## ordered Ga0.875Al0.125P0.75As0.25 (Cmm2), Si_{As} center, 1 out of 4
LDA results
remark: doubtful
net spin magnetisation per cell: 0.242 μB
maximum spin magnetic moment on a single atom: 0.035 μB

## MgAc2O4 (I4/mmm), Va_{Mg}[0] center, 35 atoms per supercell
LDA results
remark: doubtful: the moment doesn't fit the electron count, so bands are partly filled on this k-mesh
net spin magnetisation per cell: 1.79 μB
maximum spin magnetic moment on a single atom: 0.216 μB